Calculated properties

trigonal YLa$_{2}$O$_{3}$ (space group #164) by MACE-MPA-0 (machine-learned potential) => G$_{Hill}$ 66.48 GPa, isotropic Young's modulus in the Voigt–Reuss–Hill (VRH) scheme 173.4 GPa, c$_{11}$ 233.7 GPa, c$_{12}$ 102.1 GPa, c$_{13}$ 110.0 GPa, c$_{33}$ 215.5 GPa
tetragonal In$_{2}$MoTi$_{3}$ (space group #123) by PET-MAD-S 1.6 (machine-learned potential) => G$_{Hill}$ 46.40 GPa, isotropic Young's modulus in the Voigt–Reuss–Hill (VRH) scheme 121.2 GPa, c$_{11}$ 171.1 GPa, c$_{12}$ 77.75 GPa, c$_{13}$ 78.59 GPa, c$_{33}$ 134.0 GPa
tetragonal HfZrCN (space group #119) by MACE-MPA-0 (machine-learned potential) => G$_{Hill}$ 187.6 GPa, isotropic Young's modulus in the Voigt–Reuss–Hill (VRH) scheme 460.0 GPa, c$_{11}$ 568.7 GPa, c$_{12}$ 142.0 GPa, c$_{13}$ 137.1 GPa, c$_{33}$ 546.9 GPa
hexagonal Cu$_{2}$Mo (space group #191) by EAM (force field) => G$_{Hill}$ 41.85 GPa, isotropic Young's modulus in the Voigt–Reuss–Hill (VRH) scheme 111.5 GPa, c$_{11}$ 192.6 GPa, c$_{12}$ 81.67 GPa, c$_{13}$ 52.89 GPa, c$_{33}$ 239.0 GPa
Nb5W (space group C2/m) by PET-MAD-S 1.6 (machine-learned potential) => G$_{Hill}$ 22.51 GPa, isotropic Young's modulus in the Voigt–Reuss–Hill (VRH) scheme 63.58 GPa, Poisson's ratio from the Hill-averaged bulk and shear moduli 0.412, longitudinal wave velocity of the polycrystalline aggregate 3.874 km s⁻¹, polycrystalline shear wave velocity 1.495 km s⁻¹, θ$_{D}$ from the mean sound velocity 193.2 K
tetragonal AlCuTi$_{2}$ (space group #123) by PET-OMat-S (machine-learned potential) (remark: doubtful: the cell is unstable against strain in DFT) => G$_{Hill}$ 36.28 GPa, isotropic Young's modulus in the Voigt–Reuss–Hill (VRH) scheme 98.52 GPa, c$_{11}$ 159.6 GPa, c$_{12}$ 80.85 GPa, c$_{13}$ 99.92 GPa, c$_{33}$ 159.7 GPa
orthorhombic Bi$_{2}$O$_{2}$Te (space group #69) by r2SCAN meta-GGA => G$_{Hill}$ 34.98 GPa, isotropic Young's modulus in the Voigt–Reuss–Hill (VRH) scheme 91.56 GPa, c$_{11}$ 152.1 GPa, c$_{12}$ 68.25 GPa, c$_{13}$ 46.54 GPa, c$_{33}$ 108.1 GPa
α-GaAgO$_{2}$ by DFT (PBEsol) => G$_{Hill}$ 49.01 GPa, isotropic Young's modulus in the Voigt–Reuss–Hill (VRH) scheme 133.1 GPa, maximum zone-centre phonon frequency ω$_{max}$ of the modelled cell 652.7 cm^-1, Poisson's ratio from the Hill-averaged bulk and shear moduli 0.358